Computed values

A neutral Hg interstitial in HgRhF6 [R-3] (32-atom cell) was studied in DFT-LDA, where its total spin moment per cell equals 2 μ_B and its highest spin moment of any atom equals 0.377 μ_B.
Within r²SCAN, a vanadium atom occupying a Mg lattice site in rock-salt MgSe (on 1 of 16 sublattice sites) is found to have a total spin moment per cell of 2.999 μ_B and a highest spin moment of any atom of 2.630 μ_B.
A Ba atom occupying a La lattice site in RbK2LaBr6 [#146] (on 1 of 4 sublattice sites) was studied in GGA-PBEsol, where its total spin moment per cell equals 1 μ_B and its highest spin moment of any atom equals 0.216 μ_B.
Within r²SCAN, a vanadium atom occupying a Pt lattice site (site 1 of 2) in a sheet of TiSnPt2Se8 (on 1 of 6 sublattice sites) is found to have a total spin moment per cell of 1 μ_B and a highest spin moment of any atom of 1.214 μ_B.
A neutral Y vacancy in Mg2YBiO6 [#146] (40 atoms/cell) was studied in r2SCAN+D3(BJ)-ATM, where its total spin moment per cell equals 3 μ_B and its highest spin moment of any atom equals 0.727 μ_B.
Within HSE, neutral interstitial Bi in NaGeBiTe3 [#156] (24 atoms/cell) (remark: doubtful) is found to have a total spin moment per cell of 0.500 μ_B and a highest spin moment of any atom of 0.071 μ_B.
A neutral Mo interstitial in K2MoO2S2 [C2/c] (28-atom cell) was studied in AM05, where its total spin moment per cell equals 2 μ_B and its highest spin moment of any atom equals 2.276 μ_B.
A neutral Br vacancy in TaCl3Br [#71] (30 atoms/cell) was studied in r2SCAN+D3(BJ)-ATM, where its total spin moment per cell equals 1 μ_B and its highest spin moment of any atom equals 0.194 μ_B.
Re substituting for Hg in cinnabar (HgS) [P3221] (1 in 12) was studied in rVV10, where its total spin moment per cell equals 1.011 μ_B and its highest spin moment of any atom equals 0.785 μ_B.
As substituting for P in FePO4 [C2] (1 in 4) was studied in GGA-PBEsol, where its total spin moment per cell equals 0.000 μ_B and its highest spin moment of any atom equals 3.715 μ_B.
A neutral Ga vacancy (next to 2 P and 2 Sb) in InGa2P2Sb [#8] (36 atoms/cell) was studied in r2SCAN+D3(BJ)-ATM (remark: doubtful), where its total spin moment per cell equals 0.299 μ_B and its highest spin moment of any atom equals 0.078 μ_B.
Sb substituting for Mo (site 2 of 3) in TaMo3Se6Te2 [P3m1] (1 in 9) was studied in BEEF-vdW (remark: doubtful), where its total spin moment per cell equals 0.905 μ_B.